[RPBE//rev-vdW-DF2] CH2C adsorbed on Si-terminated TaSi2(10-12) (remark: the same calculation in rev-vdW-DF2 missed its lab check): formation energy (against CH4(g) and H2(g)) = 2.58 eV
[r2SCAN meta-GGA] tetragonal MoSi₂ in I4/mmm, self-supporting film (orientation (110), thickness 1.81 nm), 8 atomic planes, ordered array of 5.6 N adatoms per nm² on the upper surface, at 300 K, current flow in the [11̄1̄] direction (remark: not checked against measurements): ballistic conductance per width = 4.90 G₀/nm, ballistic conductance per cross-sectional area = 0.209 ×10¹⁵ S/m², ratio to the bulk's ballistic conductance per area = 1.55, ratio to the bulk's conductivity (at the same constant relaxation time) = 0.800, ratio to the clean film's ballistic conductance (along the same crystal direction) = 0.766